Simulation summary

pristine (100) surface of TiN, tricarbonyl(trimethylenemethane)ruthenium adsorbed on a full inhibitor layer of trichloro(propyl)silane (bound by Si(nPr)Cl3 → SiC3H7Cl2* + Cl*; 1.7 per nm²), slab cell with a surface area of 1.78 nm² by r2SCAN+rVV10 (remark: not checked against measurements) -> molecular adsorption energy, E(surface + molecule) − E(surface) − E(molecule) -1.15 eV
amorphous SiO₂ with 4.1 OH per 100 Å² of surface, Mo(CO)6 adsorbed on a full inhibitor layer of (dimethylamino)trimethylsilane (bound by SiMe3(NMe2) + H* → SiC3H9* + C2H7N; 2.8 per nm²), slab cell with a surface area of 1.45 nm² by ωB97M-V//r2SCAN+rVV10 (remark: not checked against measurements; one patch of a glass that a learned potential made; the slab has a lower form) -> molecular adsorption energy, E(surface + molecule) − E(surface) − E(molecule) -0.60 eV
amorphous TiO₂ with 4.1 OH per 100 Å² of surface, MoCl5 adsorbed on a full inhibitor layer of bis(dimethylamino)dimethylsilane (bound by SiMe2(NMe2)2 + H* → SiC4H12N* + C2H7N; 2.0 per nm²), less one molecule per cell,, slab cell with a surface area of 1.46 nm² by HSE06-D3(BJ)//r2SCAN+rVV10 (remark: not checked against measurements; one patch of a glass that a learned potential made) -> molecular adsorption energy, E(surface + molecule) − E(surface) − E(molecule) -1.65 eV
Si(100) (2×1) reconstructed surface with every dimer atom capped by one H, bis(cyclopentadienyl)ruthenium adsorbed, slab cell with a surface area of 1.18 nm² by ωB97M-V//r2SCAN+rVV10 (remark: not checked against measurements) -> molecular adsorption energy, E(surface + molecule) − E(surface) − E(molecule) -0.67 eV
clean (111) facet of Cu, HfCl4 adsorbed on a full inhibitor layer of CF3COOH (bound by CF3COOH → C2O2F3* + ½ H2; 6.1 per nm²), slab cell with a surface area of 1.48 nm² by r2SCAN+rVV10 (remark: not checked against measurements) -> molecular adsorption energy, E(surface + molecule) − E(surface) − E(molecule) -0.39 eV
clean (110) facet of W, tetrakis(dimethylamido)hafnium adsorbed on a full inhibitor layer of ethanol (bound by EtOH → C2H5O* + ½ H2; 6.7 per nm²), slab cell with a surface area of 1.48 nm² by rev-vdW-DF2//r2SCAN+rVV10 (remark: not checked against measurements) -> molecular adsorption energy, E(surface + molecule) − E(surface) − E(molecule) -0.61 eV
hydroxylated (-111) surface of monoclinic ZrO₂, with 4.5 bridging OH groups per nm², H2O adsorbed on a full inhibitor layer of (dimethylamino)trimethylsilane (bound by SiMe3(NMe2) + H* → SiC3H9* + C2H7N; 3.0 per nm²), slab cell with a surface area of 1.33 nm² by ωB97M-V//r2SCAN+rVV10 (remark: r2SCAN+rVV10 missed its lab check on layers' densities and losses) -> molecular adsorption energy, E(surface + molecule) − E(surface) − E(molecule) -0.92 eV
clean (0001) facet of Ru, MoCl5 adsorbed on a full inhibitor layer of butanethiol (bound by BuSH → C4H9S* + ½ H2; 5.7 per nm²), slab cell with a surface area of 1.57 nm² by r2SCAN+rVV10 (remark: not checked against measurements; the adsorbed precursor is ionized, so this holds only at about one per cell) -> molecular adsorption energy, E(surface + molecule) − E(surface) − E(molecule) -1.62 eV
amorphous HfO₂ with 6.7 OH per 100 Å² of surface, CF3COOH adsorbed, slab cell with a surface area of 1.19 nm² by r2SCAN+rVV10 (remark: not checked against measurements; one patch of a glass that a learned potential made) -> molecular adsorption energy, E(surface + molecule) − E(surface) − E(molecule) -1.22 eV
amorphous Si3N4 with 4.3 NH2 and 4.3 NH per nm², RuO4 adsorbed on a full inhibitor layer of butyltrihydroxysilane (bound by Si(nBu)(OH)3 + NH2* → SiC4H11O3* + NH3; 3.4 per nm²), 1.16 nm² cell by optB88-vdW//r2SCAN+rVV10 (remark: not checked against measurements; one patch of a glass that a learned potential made; the slab has a lower form) -> molecular adsorption energy, E(surface + molecule) − E(surface) − E(molecule) -0.53 eV
bare Mo(110), tetrakis(dimethylamido)hafnium adsorbed on a full inhibitor layer of butanethiol (bound by BuSH → C4H9S* + ½ H2; 5.9 per nm²), 1.54 nm² cell by rev-vdW-DF2//r2SCAN+rVV10 (remark: not checked against measurements) -> molecular adsorption energy, E(surface + molecule) − E(surface) − E(molecule) -0.54 eV
Cu2O(100) with 5.6 bridging OH per nm² (a model of copper's native oxide), carrying the product of O-H* + RuO4 → O-RuO3(OH)*, H2 adsorbed, slab cell with a surface area of 1.43 nm² by HSE06-D3(BJ)//r2SCAN+rVV10 (remark: not checked against measurements; the precursor's own reaction is doubtful) -> molecular adsorption energy, E(surface + molecule) − E(surface) − E(molecule) -0.11 eV
amorphous Al₂O₃ with 7.2 OH per 100 Å² of surface, GaCl3 adsorbed on a full inhibitor layer of (dimethylamino)trimethylsilane (bound by SiMe3(NMe2) + H* → SiC3H9* + C2H7N; 2.7 per nm²), slab cell with a surface area of 1.11 nm² by r2SCAN+rVV10 (remark: not checked against measurements; one patch of a glass that a learned potential made; the slab has a lower form) -> molecular adsorption energy, E(surface + molecule) − E(surface) − E(molecule) -1.33 eV
amorphous Ta₂O₅ with 4.7 OH per 100 Å² of surface, H2 adsorbed on a full inhibitor layer of butanethiol (bound by BuSH + OH* → C4H9S* + H2O; 3.1 per nm²), slab cell with a surface area of 1.27 nm² by rev-vdW-DF2//r2SCAN+rVV10 (remark: r2SCAN+rVV10 missed its lab check on layers' densities and losses; one patch of a glass that a learned potential made; the slab has a lower form) -> molecular adsorption energy, E(surface + molecule) − E(surface) − E(molecule) -0.04 eV
clean (0001) facet of Co, HfCl4 adsorbed on a full inhibitor layer of butanal (bound by butanal → C4H7O* + ½ H2; 6.1 per nm²), slab cell with a surface area of 1.47 nm² by rev-vdW-DF2//r2SCAN+rVV10 (remark: not checked against measurements) -> molecular adsorption energy, E(surface + molecule) − E(surface) − E(molecule) -0.30 eV
wurtzite CoO(0001) with 5.7 bridging OH per nm² (a model of cobalt's native oxide), tricarbonyl(trimethylenemethane)ruthenium adsorbed on a full inhibitor layer of acetylacetone (enol) (bound by Hacac + OH* → C5H7O2* + H2O; 2.8 per nm²), less one molecule per cell,, 1.40 nm² cell by rev-vdW-DF2//r2SCAN+rVV10 (remark: not checked against measurements; this method nearly closes the oxide's gap) -> molecular adsorption energy, E(surface + molecule) − E(surface) − E(molecule) -0.48 eV